Ru_2/CH₃–Si(111) (one CH₃ on each top-layer Si atom), putative global minimum, unreacted with the surface / HSE06+D3(BJ)//r²SCAN+rVV10 (remark: the same calculation in r2SCAN+rVV10 missed its lab check; may include a change of the surface itself; a much lower form may have been missed; rests on an intact structure that is metastable against reacting with the surface) / binding energy per atom against free atoms (positive if bound) 1.33 eV
aqueous [Ga(C4H4O6)(H2O)4]⁺, octahedral, singlet, ligand bound by 1 alcohol O and 1 carboxyl O, protonated at alcohol O and carboxyl O; ligand, in any protonation state: L-tartrate / ωB97M-V/SMD//B3LYP-D4 with no outer waters / intrinsic atomic orbital charge on Ga 1.34 e / intrinsic atomic orbital charge on the L-tartrate ligand -1.20 e / mean intrinsic atomic orbital charge per water ligand 0.21 e / intrinsic atomic orbital charge on the most positive H 0.452 e
glassy InGaZnO₄, O atom (bonded to 2 In and 1 Ga; 3.36 Å from the defect) at interstitial H (charge -1; as a hydroxyl; nearest metals Zn at 2.4 Å, In at 2.6 Å, In at 2.6 Å, Zn at 2.8 Å and In at 3.2 Å) / LAK on r²SCAN geometries (remark: such values missed their lab check; a learned potential made the glass; it may ionize in a larger cell; metals trap two of the electrons, and in HSE06 such forms are almost never as stable as charge +1; includes a lasting rearrangement of the glass) / quadrupole coupling C_Q of ¹⁷O 3.86 MHz
amorphous indium-gallium oxide (3:1 In:Ga), O atom (neighbours Ga at 1.89 Å (which has 3 O), In at 2.21 Å (5 O), In at 2.29 Å (6 O), In at 2.37 Å (6 O); 2.66 Å from the defect) at an O vacancy (charge +1; the missing O was bonded to 3 In and 1 Ga; nearest metals Ga at 1.9 Å, In at 2.1 Å, In at 2.4 Å, In at 2.5 Å and In at 3.7 Å) / LAK on r²SCAN geometries (remark: not checked against measurements; a learned potential made the glass; this form is never the stable one in HSE06) / isotropic ¹⁷O hyperfine coupling -57.0 MHz / principal ¹⁷O hyperfine value (smallest in size) -45.7 MHz / principal ¹⁷O hyperfine value (middle in size) -46.0 MHz / principal ¹⁷O hyperfine value (largest in size) -79.2 MHz
MeSO3H adsorbed on TiN(111), with a full layer of NH in the places of the next N, coverage 1.08 per nm², reacted: split into CH3SO3 (unbound) and H (on N), 1 O-H bond opened / r²SCAN+rVV10 (remark: not checked against measurements; an idealized termination; other products may be lower) / reactive adsorption energy from the gas (negative if exothermic) -1.34 eV
2H-WSe2 (P63/mmc), interstitial Ti / r²SCAN+rVV10 with HSE06 band edges (remark: a lower state may be missing; such peaks were too low in GaN) / emission peak if radiative (hole capture at charge +1) 0.85 eV
γ-InSe (R3m), germanium-on-selenium substitution (GeSe), substitutional site 3a, coordination number 3 with In ligands, mean bond length at the site 2.65 Å / DFT-HSE06 (remark: a further charge may be stable; a charge may not be stable) / lowest stable charge -2 e
amorphous multicomponent oxide with In, Ga and Zn cations in a mole ratio of 1:3:2, O atom (bonded to 3 Ga; 2.62 Å from the defect) at interstitial H (charge -1; as H on metal; nearest metals Ga at 1.6 Å, Ga at 2.5 Å, Zn at 2.8 Å, Zn at 2.9 Å and Zn at 3.4 Å) / LAK on r²SCAN geometries (remark: such values missed their lab check; a learned potential made the glass; usually not the lowest form at this charge; includes a lasting rearrangement of the glass) / quadrupole coupling C_Q of ¹⁷O 6.10 MHz
otherwise hydrogen-covered In₀.₂₅Ga₀.₇₅N(0001) surface, reaction NH2* + H* → NH3(g) (recombinative desorption) at two neighbouring top atoms (Ga-NH2 and Ga-H), H coverage of 3/4 monolayer, surface supercell of 1.11 nm² / r²SCAN+rVV10 (remark: this method missed its lab check on barriers; one random arrangement of the alloy) / activation barrier 1.37 eV / reverse barrier (from the adsorbed products) 0.49 eV / overall barrier (largest rise from any state to a later one, desorption included) 2.63 eV
gaseous Mn(MeCp)(CO)2⁺, quartet, cation of: dicarbonyl(methylcyclopentadienyl)manganese / r²SCAN-D4//ωB97X-D3(BJ) / electronic energy of the sextet relative to the quartet 0.82 eV
a-Ta₂O₅ with an OH site density of 4.7 sites/nm², reaction O-H* + Ru(dmpd)2 → O-Ru(dmpd)* + Hdmpd (Ru(dmpd)2 = bis(2,4-dimethylpentadienyl)ruthenium), slab cell with a surface area of 1.27 nm² / HSE06-D3(BJ)//r²SCAN+rVV10 (remark: r2SCAN+rVV10 missed its lab check on barriers; a higher saddle may lie on the way; one patch of a glass that a learned potential made; the slab has a lower form) / activation barrier (from the adsorbed state) 0.59 eV / transition-state energy (relative to the separated reactants) -0.98 eV
HCl adsorbed on α-cristobalite SiO₂(101) with 4.9 F per nm², molecular adsorption, coverage 0.61 nm⁻² / r²SCAN+rVV10 (remark: not checked against measurements) / adsorption energy (negative if bound) -0.23 eV